Simulation summary

Formula & Symmetry & Theory & Remark & Calculated band gap [eV] \\
\hline
orthorhombic NaInOS & Pmc2$_1$ & HSE06 & - & 3.2 \\
RbNa2(O2)2 & P1 & HSE06 & - & 0.1 \\
ZnGeAsP & I212121 & HSE06 & - & 1.6 \\
H2BOF3·H2O & P21/c & r²SCAN+rVV10 & - & 8.1 \\
marinite lithium manganese sulfate & - & HSE06 & - & 6.4 \\
monoclinic K$_3$Bi$_2$NpS$_6$ & C2/m & r²SCAN+rVV10 & - & 1.1 \\
orthorhombic MgFeAl$_6$Si$_2$O$_{12}$(BO$_3$)$_2$ & Pmc2$_1$ & HSE06 & - & 3.9 \\
monoclinic Er$_2$Co$_3$Si$_5$ & C2/c & r2SCAN & 4f levels left out & 0.0 \\
tetragonal Cs$_2$HgGeTe$_4$ & I-42m & HSE06 & - & 1.2 \\
Li2Ba2PuO6 & R-3m & HSE06 & - & 2.6 \\
rhombohedral Sr$_2$TeS & R-3m & HSE06 & - & 2.4 \\
hexagonal Fe$_2$Ga & P-62m & r2SCAN & - & 0.0 \\
tetragonal SnGeO$_4$ & I4$_1$md & GW (G0W0 from r²SCAN) & - & 3.6 \\
Ti3N2 & P-3m1 & r2SCAN & - & 0.0 \\
Li6Sr3Ta2O11 & Pmma & HSE06 & - & 5.8 \\
tetragonal Sr$_2$Au$_3$Zn$_4$Sn & P-4m2 & r2SCAN & - & 0.0 \\